K$_{2}$PuHfTe$_{4}$ in P2/m | r2SCAN+rVV10 | nearest neighbours (Hf–Te): 2.94 Å | nearest neighbours (Pu–Te): 3.13 Å | nearest neighbours (K–Te): 3.38 Å
SrRuSn4 in I4/mcm | r²SCAN | nearest neighbours (Ru–Sn): 2.81 Å | nearest neighbours (Sr–Sn): 3.44 Å
ZrV in P4/nmm | r²SCAN | nearest neighbours (V–V): 2.66 Å | nearest neighbours (Zr–V): 2.95 Å
Ba$_{3}$AlSb$_{3}$ in Cmce | r2SCAN+rVV10 | nearest neighbours (Al–Sb): 2.72 Å | nearest neighbours (Ba–Al): 3.43 Å | nearest neighbours (Ba–Sb): 3.49 Å
ErBO$_{3}$ in C2/c | r²SCAN | nearest neighbours (B–O): 1.44 Å | nearest neighbours (Er–O): 2.21 Å
Fe$_{6}$Al$_{5}$ in C2/m | r²SCAN | nearest neighbours (Fe–Al): 2.44 Å | nearest neighbours (Fe–Fe): 2.47 Å
Pr$_{9}$Sb$_{5}$O$_{5}$ in P4/n | r2SCAN+rVV10 | nearest neighbours (Pr–O): 2.30 Å | nearest neighbours (Pr–Sb): 3.24 Å
ScPtCu in Cmcm | r²SCAN | nearest neighbours (Cu–Cu): 2.66 Å | nearest neighbours (Sc–Pt): 2.66 Å
Ti$_{4}$VPd$_{3}$ in P4/mmm | r²SCAN | nearest neighbours (Ti–V): 2.65 Å | nearest neighbours (Ti–Pd): 2.72 Å
NaAgPuSe3 in Cmcm | r2SCAN+rVV10 | nearest neighbours (Ag–Se): 2.56 Å | nearest neighbours (Pu–Se): 2.84 Å | nearest neighbours (Na–Se): 3.05 Å
CsRb2CoCl5 in I4/mcm | r2SCAN+U+rVV10 | nearest neighbours (Co–Cl): 2.27 Å | nearest neighbours (Rb–Cl): 3.24 Å | nearest neighbours (Cs–Cl): 3.56 Å
MgNi7B3 in I41/amd | r²SCAN | nearest neighbours (B–B): 1.81 Å | nearest neighbours (Ni–B): 1.98 Å | nearest neighbours (Mg–Ni): 2.50 Å
KW$_{3}$Cl$_{9}$ in P-31m | r2SCAN+U | nearest neighbours (W–Cl): 2.43 Å | nearest neighbours (K–Cl): 3.33 Å
Ca$_{3}$Pd$_{4}$Ge$_{2}$ in C2/m | r²SCAN | nearest neighbours (Pd–Ge): 2.55 Å | nearest neighbours (Ca–Pd): 2.96 Å
Y$_{6}$CuSe$_{5}$ in C2/m | r²SCAN | nearest neighbours (Y–Cu): 2.74 Å | nearest neighbours (Y–Se): 2.89 Å
Pt$_{3}$AgZn$_{4}$ in Pmmm | r²SCAN | nearest neighbours (Pt–Zn): 2.60 Å | nearest neighbours (Ag–Zn): 2.66 Å